Computed values

| crystal | space group | method | interband ε2 at 0.5 eV | interband ε2 at 0.75 eV | interband ε2 at 1 eV | interband ε2 at 1.25 eV | interband ε2 at 1.5 eV | interband ε2 at 2 eV |
|---|---|---|---|---|---|---|---|---|
| Ba2Pd6ZnGa | C2/m | DFT-r2SCAN | 8.7 | 19 | 15 | 14 | 15 | 19 |
| LaSn2Sb | P4/mmm | r²SCAN+rVV10 | 75 | 45 | 30 | 27 | 24 | 19 |